amorphous SiO2 with an amorphous Al2O3 overlayer, O atom (bonded to 1 H at 1.05 Å and 2 Al at 1.77 to 1.81 Å; bonded to the added H; 0.6 Å into the amorphous Al2O3 from the interface) at an O vacancy with added H (charge +3; 0.6 Å into the amorphous Al2O3 from the interface) in a stack; PBEsol ΔSCF on HSE06 geometries (remark: atoms' shifts narrowly missed their lab check; one small model of the interface; includes a wider rearrangement of the stack; atoms move off their sites; the passivant doesn't stay bonded at the defect); ΔBE(O 1s) vs. the interior mean of defect-free amorphous Al2O3 3.31 eV; ΔE_init(O 1s) relative to the mean binding energy inside defect-free a-Al2O3 2.96 eV; core-hole relaxation contribution to the O 1s chemical shift vs. the defect-free a-Al2O3 interior average 0.35 eV
amorphous InGa3Zn2O8 with an amorphous HfO2 overlayer, O atom (bonded to 1 H at 0.96 Å, 1 Zn at 1.99 Å, 1 In at 2.17 Å and 1 Hf at 2.36 Å; bonded to the added H; 0.1 Å into the amorphous InGa3Zn2O8 from the interface) at a Ga vacancy with added 2 H (charge +2; spin moment 1 μB; 2.3 Å into the amorphous InGa3Zn2O8 from the interface) in a stack; HSE06 ΔSCF (remark: atoms' shifts narrowly missed their lab check; one small model of the interface; the mean of any spin-split line; includes a wider rearrangement of the stack; an unsure alignment; atoms move off their sites; the passivant doesn't stay bonded at the defect); ΔBE(O 1s) vs. the interior mean of defect-free amorphous InGa3Zn2O8 1.67 eV